{"formula": "IrCuGa2", "sg": "Fm-3m", "xc": "r2SCAN", "net magnetic moment [μB/atom]": 0.0}
{"formula": "V5Cr2Hg2", "sg": "I4/mmm", "xc": "r2SCAN", "net magnetic moment [μB/atom]": 0.2}
{"formula": "AgCO2", "sg": "P21/c", "xc": "r2SCAN+rVV10", "net magnetic moment [μB/atom]": 0.0}
{"formula": "CsY8Zr2Co2Ni6Bi8Te4", "sg": "Pm", "xc": "r2SCAN+rVV10", "net magnetic moment [μB/atom]": 0.0}
{"formula": "Ni3IrAs3Se5", "sg": "P1", "xc": "r2SCAN", "net magnetic moment [μB/atom]": 0.0}
{"formula": "CdHPO3", "sg": "R-3", "xc": "r2SCAN", "net magnetic moment [μB/atom]": 0.0}
{"formula": "Cu2TiO3", "sg": "Fd-3m", "xc": "HSE06", "net magnetic moment [μB/atom]": 0.0}
{"formula": "TaWN2", "sg": "C2/m", "xc": "r2SCAN", "net magnetic moment [μB/atom]": 0.0}
{"formula": "Na2Cd", "sg": "P63/mmc", "xc": "r2SCAN+rVV10", "net magnetic moment [μB/atom]": 0.0}
{"formula": "LaGaSi5N8", "sg": "Cm", "xc": "HSE06", "net magnetic moment [μB/atom]": 0.0}
{"formula": "Ta2Te3", "sg": "C2/m", "xc": "optB86b-vdW", "net magnetic moment [μB/atom]": 0.0}
{"formula": "Mg2SnGe5Se12", "sg": "P312", "xc": "r2SCAN", "net magnetic moment [μB/atom]": 0.0}
{"formula": "K4AlSe3", "sg": "C2/m", "xc": "r2SCAN+rVV10", "net magnetic moment [μB/atom]": 0.0}
{"formula": "Ca2Pt", "sg": "Fm-3m", "xc": "r2SCAN", "net magnetic moment [μB/atom]": 0.0}
{"formula": "Ni5Zn4Si2", "sg": "Immm", "xc": "r2SCAN", "net magnetic moment [μB/atom]": 0.0}
{"formula": "Na2Zn5S6", "sg": "P-4m2", "xc": "r2SCAN+rVV10", "net magnetic moment [μB/atom]": 0.0}
{"formula": "RaTaO3", "sg": "Pm-3m", "xc": "r2SCAN", "net magnetic moment [μB/atom]": 0.0}
{"formula": "V2O5", "sg": "Pnnm", "xc": "r2SCAN+U", "net magnetic moment [μB/atom]": 0.0}
{"formula": "Sr2CdS2F2", "sg": "P42/nmc", "xc": "r2SCAN", "net magnetic moment [μB/atom]": 0.0}
{"formula": "CuMg8Mn7O24", "sg": "P-1", "xc": "r2SCAN+U", "net magnetic moment [μB/atom]": 0.4}
{"formula": "SrIrO3", "sg": "P6322", "xc": "r2SCAN", "remark": "the magnetic order is undecided", "net magnetic moment [μB/atom]": 0.0}
{"formula": "MgInBO4 warwickite", "xc": "r2SCAN", "net magnetic moment [μB/atom]": 0.0}
{"formula": "Li3Ba5Ag2Te5F5", "sg": "P-4", "xc": "HSE06", "net magnetic moment [μB/atom]": 0.0}
{"formula": "K6Pt2(HSO3)(HSeO3)(SO3)2Cl4", "sg": "P1", "xc": "r2SCAN", "net magnetic moment [μB/atom]": 0.0}